Calculations on the reaction [C6H6N]* + InMe3 → Me* + [C6H6N]InMe2 (InMe3 = trimethylindium) at a full inhibitor layer of aniline (bound by aniline + OH* → C6H6N* + H2O; 4.2 per nm²) on amorphous HfO2 with 6.7×10¹⁴ OH/cm² (surface cell area 1.19 nm², p = 10 Pa) with transition-state theory on ωB97M-V//r2SCAN+rVV10 (remark: not checked against measurements; one patch of a glass that a learned potential made; with estimated vibrations) yield a log₁₀ of the net reaction rate per surface site (s⁻¹) at 150 °C, side reactions ignored of -16.1, a log₁₀ of the net reaction rate per surface site (s⁻¹) at 250 °C, side reactions ignored of -13.6 and a log₁₀ of the net reaction rate per surface site (s⁻¹) at 350 °C, side reactions ignored of -11.9.